Simulation summary

LAK on r2SCAN geometries gives an O atom (bonded to 4 In; 3.73 Å from the defect) at an O vacancy (charge +2; the missing O was bonded to 3 In; nearest metals In at 2.3 Å, In at 2.3 Å, In at 2.5 Å, In at 3.1 Å and In at 3.2 Å) in amorphous InGaZnO_x (In/Ga/Zn molar ratio 10/1/1) (remark: such values missed their lab check; a learned potential made the glass) a NQCC C_Q for ¹⁷O of -2.37 MHz. transition-state theory on ωB97M-V//r2SCAN+rVV10 predicts that the reaction O-H* + butanal → O-(butanal·H)* on hydroxylated m-ZrO2(-111) with 4.5 × 10¹⁴ bridging OH/cm² (1.33 nm² supercell, gas pressure 10 Pa) (remark: r2SCAN+rVV10 missed its lab check on sticking probabilities; includes a rearrangement of the surface) has a log10 of the rate constant from the adsorbed state in s⁻¹ at 250 °C of 5.3. PBEsol + transition-state theory with r2SCAN vibrations gives palladium silicide (Pd2Si) (P-62m, #189) (Si excess of 0.2 at.%) (remark: the same calculation in r2SCAN missed its lab check on diffusion in compounds; the vibrations may not be converged with the k-points; the crystal distorts easily, so it may depend on the cell; may be far off, as the crystal is nearly unstable; a lower path may exist) a lg D of Si parallel to c at 100 °C, mass-transport diffusivity rather than tracer diffusivity, D in cm² s⁻¹ of -5.6, a lg D of Si parallel to c at 300 °C, mass-transport diffusivity rather than tracer diffusivity, D in cm² s⁻¹ of -5.6 and a lg D of Si parallel to c at 400 °C, mass-transport diffusivity rather than tracer diffusivity, D in cm² s⁻¹ of -5.6. RPBE on rescaled rev-vdW-DF2 geometries gives I in place of one Si atom 5.4 Å below the Sc-terminated ScSi(010) surface (axes c < a < b) (remark: the same calculation in rev-vdW-DF2 missed its lab check on pure metals) an energy to replace one silicon atom with iodine, referred to gaseous HI less half a molecule of H2 and to solid silicon of 2.71 eV.